DFT (r2SCAN) run on Ga2MgPtSr (Imm2) finished: stiffness coefficient c44 = 35.2 GPa, stiffness coefficient c55 = 30.3 GPa, stiffness coefficient c66 = 26.0 GPa
r2SCAN+rVV10 run on O2PdRb3 (Pnnm) finished: me* along a = 11 m₀, electron effective mass along the c axis = 18 m₀
DFT (r2SCAN) run on Au15Ba2In2 (R-3m) finished: n(In 5p) per atom summed over filled states = 2.2, barycentre of the filled part of the In 5p band referenced to the Fermi energy = -3.85 eV
r2SCAN+rVV10 run on Cs2S2SiTe (C2/m) finished: V/N = 37.5 Å3/atom